DFT results

| crystal | symmetry | case | functional | remark | result |
|---|---|---|---|---|---|
| HfZr2CrF12 | R-3m, #166 | - | DFT-PBEsol | - | lattice constant a 5.883 Å; lattice constant c 28.64 Å; density 3.720 g/cm³; mean distance to the nearest neighbour 2.020 Å; shortest distance from Cr to its first shell of neighbours 2.147 Å; longest distance from Cr to its first shell of neighbours 2.147 Å |
| ScTaO4 | C2/c, #15 | at the lattice parameters of YTaO4 | DFT-PBEsol | - | mean distance to the nearest neighbour 1.979 Å; mean distance from the Sc site to its 8 nearest neighbours 2.348 Å |
| FeTaSe4 | Cmmm, #65 | - | DFT-PBE | not the ground state | volume 21 Å³/atom |
| Ba2SbI | P3m1, #156 | - | B3PW91 | - | computed band gap 2.6 eV |
| MnNiS2 | R3m | - | rev-vdW-DF2 | not the ground state | density of states within about 0.2 eV of the Fermi level 0.797 states/eV per atom; mean Fermi velocity 2.572 10⁵ m/s; spin polarisation near the Fermi level 1.70 %; largest spin moment on one atom 2.370 μB |
| PbSc2B2O7 | R32 | - | DFT (LDA) | - | formation energy -3.0 eV/atom |
| Hf2CSi | Pmmn, #59 | - | DFT-PBE | - | lattice constant a 3.248 Å; lattice constant b 5.116 Å; lattice constant c 7.598 Å; density 10.44 g/cm³; mean distance to the nearest neighbour 2.347 Å |
| Pb3ZrTi2O9 | P4mm, #99 | - | MACE-MPA-0 (machine-learned potential) | - | volume 15 Å³/atom |